Calculated properties

crystal; case; method; remark; energy relative to AbCaB CaBcA stacking [meV per unit cell]
a parallel bilayer of Bi2SeTe2 in AbCaB AbCaB stacking; sites lettered from the bottom, anions in capitals; r²SCAN+rVV10; not checked against measurements; 16.17
parallel bilayer of Bi2Te3 in AbCaB AbCaB stacking; sites lettered from the bottom, anions in capitals; HSE06-D3(BJ) on r²SCAN+rVV10 geometries; "not checked against measurements; sensitive to the layer spacing, which this method didn't relax"; 74.70